First-principles data

Crystal & Symmetry & Functional & Result \\
\hline
Ta5Mn & P4/mmm & r2SCAN & volume 16.8 Å³ per atom \\
SrRuF6 & C2 & r2SCAN & shear modulus 17.7 GPa; Young's modulus 46.6 GPa; Poisson ratio 0.32; density 4.03 g/cm³; hydrostatic bulk modulus 40.8 GPa; universal anisotropy index 1.5 \\
ZrAl2Ge2 & #63 & r2SCAN & reflectance (450 nm) 63 %; reflectance (550 nm) 61 %; reflectance (633 nm) 60 %; reflectance (650 nm) 59 % \\
SrCu2Ga5 & Immm & r2SCAN & reflectance (450 nm) 70 %; reflectance (550 nm) 69 %; reflectance (633 nm) 68 %; reflectance (650 nm) 67 % \\
Ru2MnAl & #123 & r2SCAN & mean Bader charge (Ru) -1.37 e; mean Bader charge (Mn) 0.71 e; mean Bader charge (Al) 2.03 e \\
Sc2Rh4InGa & #123 & r2SCAN & wavelength (dip in reflectance) 520 nm; reflectance (dip in reflectance) 36 % \\
SrSiF6 & Fm-3m & r2SCAN & formation energy -3.77 eV per atom \\
CaLaY2Ru & P4/mmm & r2SCAN & colour CIELAB (L*) 75; colour CIELAB (a*) 9; colour CIELAB (b*) -4; colour CIELAB (C*) 10 \\